| crystal | space group | system | measured | method | remark | result |
|---|---|---|---|---|---|---|
| tantalum(II) oxide (110) surface | Pm-3m | 6.9 Å slab | - | AM05 | - | work function Φ 2.91 eV |
| MoVSe4 | Pmma | - | - | rVV10 | - | near-Fermi-level density of states (DOS, window half-width ≈ 0.4 eV) 0.631 states/eV per atom; Hill-averaged shear modulus GH 24.43 GPa; Young's modulus (Voigt–Reuss–Hill average) 62.49 GPa; isotropic Poisson ratio (VRH) 0.279 |
| TeSeF | P-1 | - | - | rVV10 | - | a 3.747 Å; lattice parameter b 6.056 Å; lattice parameter c 6.862 Å |
| MnCoFePt5Pd2Ni2 | Pm | - | - | MACE-MPA-0 (machine-learned potential) | - | enthalpy of formation -0.09 eV atom⁻¹ |
| NbV4W5 (110) surface | P4/mmm | 4.4 Å slab | - | DFT-LDA | - | near-Fermi-level density of states (DOS, window half-width ≈ 0.2 eV) 1.409 states/eV per atom |
| MgRhIn2 (001) surface | Cmcm | 8.4 Å slab | - | HSEsol | - | computed energy gap 0.00 eV |
| orthorhombic barium metagermanate (100) surface | - | 9.1 Å slab | - | HSE12 | - | electron affinity χ 1.06 eV |
| W2MoS4Te2 | Cm | - | - | HSE06+D3 | - | atomic volume 20.1 Å^3/atom |
| Pb2TiNbO6 | Fm-3m | bismuth substituting for lead (BiPb), 1 of 8 replaced | - | DFT (PBEsol) | - | substitution energy E_sub 1.99 eV |
| CoPt | - | (10-10) thin film, thickness ~9 Å, Al replacing the outermost Pt atoms | - | DFT (PBEsol) | - | work function Φ 5.04 eV |
| V4Rh5 | I4/mmm | - | - | r2SCAN meta-GGA | - | a 8.046 Å; lattice parameter c 3.766 Å; D_calc 9.784 g/cm3; mean NN distance 2.603 Å; minimum distance between any two atoms 2.585 Å |
| calcium fluorotitanate | C2/m | - | - | HSEsol | - | computed minimum vertical band gap 7.063 eV |
| TaFeAs | P-62m | - | - | PET-OMat-S (machine-learned potential) | - | atomic volume 14.1 Å^3/atom |
| Zn4Sn2SiGeN8 | Pm | - | - | PET-OMAD-S (machine-learned potential) | - | Hill-averaged shear modulus GH 78.90 GPa; Young's modulus (Voigt–Reuss–Hill average) 203.8 GPa; maximum zone-centre vibrational frequency of the computational cell 790.3 cm^-1; isotropic Poisson ratio (VRH) 0.292; polycrystalline longitudinal sound velocity 6.604 km/s; vt (polycrystal) 3.581 km/s |
| Zr2MoAu (110) surface | P4/mmm | 9.6 Å slab | - | SCAN+rVV10 | - | work function Φ 4.26 eV |
| Li4Ag3 | I4/mmm | - | - | r2SCAN meta-GGA | - | near-Fermi-level density of states (DOS, window half-width ≈ 0.4 eV) 0.299 states/eV per atom |
| WMoS3Te | R3m | neutral sulfur on the molybdenum site (SMo), pure-element reservoirs, 24-atom supercell | - | r2SCAN+rVV10 | - | energy of formation 4.50 eV |
| CuZnBi (110) surface | F-43m | 6.6 Å slab | - | BEEF-vdW | doubtful: it includes the strain energy of another functional's geometry | surface energy σ 0.45 J m⁻² |
| PrAgSb2 (100) surface | P4/nmm | 6.5 Å slab | - | DFT (PBEsol) | - | work function Φ 4.08 eV |
| Mn6Co5Ni | Immm | - | - | r2SCAN meta-GGA | - | near-Fermi-level density of states (DOS, window half-width ≈ 0.4 eV) 0.687 states/eV per atom; spin polarization around the Fermi energy 71.51 %; largest single-site spin moment (m_max) 3.230 μ_B |
| Sc3Rh2In3 (10-10) surface | P-62m | 19.2 Å slab | - | rMS-RPBEl | - | work function Φ 3.31 eV |
| TiVC (100) surface | I-4m2 | 4.1 Å slab | - | DFT (PBEsol) | - | IP 3.78 eV |
| B8 barium monoxide | - | - | BaO (rocksalt, Fm-3m): band gap 4.0 eV | r2SCANh | - | computed largest energy gap near the Fermi level 3.641 eV; computed HOMO-LUMO energy gap ΔEHL 3.641 eV |
| epsilon-Ti2N | P42/mnm | - | - | DFT-LDA | - | near-Fermi-level density of states (DOS, window half-width ≈ 0.2 eV) 0.496 states/eV per atom |
| Rb2KAt3 (11-20) surface | P-3m1 | 10.4 Å slab | - | HSE06 hybrid DFT | - | computed minimum vertical band gap 3.655 eV |
| Au3InGaSb (001) surface | P2_1/m | 8.1 Å slab | - | HSE06 hybrid DFT | - | computed energy gap 0.00 eV |
| NaLi2MoO3F3 | R3 | - | - | vdW-DF3-opt1 | - | atomic volume 11.1 Å^3/atom |
| Rh3PtAl4 | Pmmm | - | - | DFT (PBEsol) | - | atomic volume 13.4 Å^3/atom |
| SiSn | C2 | - | - | r2SCAN+rVV10 | - | computed minimum vertical band gap 0.986 eV |
| Cd3Hg3S2Se4 | P1 | - | - | SCAN+rVV10 | doubtful: it includes the strain energy of another functional's geometry | alloy formation enthalpy from the Cc parent compounds Cd3SSe2 and Hg3SSe2 1.247 meV per atom |
| HfTaNi6 | P-6m2 | - | - | HISS | - | near-Fermi-level density of states (DOS, window half-width ≈ 0.4 eV) 0.256 states/eV per atom |
| La2NiN2 | I4/mmm | carbon substituting for nitrogen (CN), 1 of 10 replaced | - | HSE06 hybrid DFT | doubtful: the average over energy may be far from the value at the Fermi level itself, and can even change the other way | near-Fermi-level density of states (DOS, window half-width ≈ 0.4 eV) 0.230 states/eV per atom |